At the SevenNet-0 (machine-learned potential) level, In3GaN2SbAs in Cm (remark: doubtful: it relaxed to a cell whose proportions differ from the given one's by over 8%) shows a bulk elastic modulus of 52 GPa.

According to r²SCAN, ScNiMg in P-62m, #189 has a DOS within ~0.2 eV of E_F of 0.824 states/eV per atom.